Simulation summary

Within r2SCAN meta-GGA, V2RhCoGe2 (space group Pmn21) is found to have a formation energy from the elements of -0.32 eV/atom.

The point defect As_P (next to 1 Al and 3 Ga) in ordered In₀.₄Ga₀.₄Al₀.₂P (space group No. 8) (1 in every 15 substituted) was studied in HSE06@PBE, where its calculated largest gap near E_F equals 2.041 eV and its calculated ε(lowest unoccupied) − ε(highest occupied) equals 2.041 eV.

In the lab, Al2O3 (phase not stated) shows a mean surface energy of 0.905 J/m² (face). Within DFT (PBEsol), the theta-Al₂O₃ (100) surface (11.5 Å slab) is found to have an E_surf of 0.75 J m-2.

Within rSCAN, a 2D form of ZrSSe (space group No. 156) (1L) (remark: doubtful) is found to have an IP of 6.11 eV.